Simulation summary

W at the Σ9 (114)[1-10] symmetric tilt grain boundary in fcc Ir (one solute atom per 1.25 nm²) was studied in DFT (PBEsol) (remark: the same calculation in r2SCAN missed its lab check), where its minimum segregation energy over all sites, relative to a substitutional site in bulk Ir (negative if bound) equals -0.46 eV.

magnesium at the coincidence-lattice interface of iridium (111) with the oxygen-terminated (0001) face of α-quartz SiO2 (1 solute per 0.83 nm², 13:4 surface unit cell match, twist angle 13.9°, SiO2 strain -0.4% and -0.4%) was studied in DFT (PBEsol) (remark: not checked against measurements; an idealized interface, with no sites tried inside the SiO2; the partner has distorted; a lower, rearranged form isn't counted), where its minimum segregation energy over all sites, relative to a substitutional site in bulk Ir (negative if bound) equals -2.68 eV.

Ge segregant at the Ti-terminated Ir(111)/TiN(111) coincidence interface (substituting for Ir 1.2 Å from the interface plane, one solute atom per 1.02 nm², matched at 16:13 surface cells, rotated by 13.9°, TiN strained by 0.8% and 0.8%) was studied in r2SCAN meta-GGA (remark: not checked against measurements; an idealized interface, with no sites tried inside the TiN), where its segregation energy from substitutional solution in bulk iridium (negative when the solute is bound) equals -0.09 eV.

cobalt at the coherent interface between Ir(111) and Ru(0001) (Ir-site substitution 3.3 Å from the interfacial plane, one impurity atom per 0.77 nm², supercell of 1:1 surface unit cells, 0° in-plane rotation, 0.5% and 0.5% strain applied to Ru) was studied in r2SCAN meta-GGA (remark: not checked against measurements; an idealized interface, with no sites tried inside the Ru), where its segregation energy from substitutional solution in bulk iridium (negative when the solute is bound) equals 0.03 eV.